When the (101) surface of HfCrCo (Amm2) is calculated with r2SCAN, the surface energy per unit area is 2.46 J m-2.